Cu [Fm-3m], solute Pt on the (111) surface, unreconstructed, with the A step (close-packed, with a square microfacet), on the vicinal (557) surface with terraces 12.4 Å wide, one Pt per 7.6 Å of step, with Pt in place of a top-layer Cu atom in the terrace's middle; PBEsol; height above the unrelaxed terrace: 0.01 Å; shortest Pt-Cu distance: 2.54 Å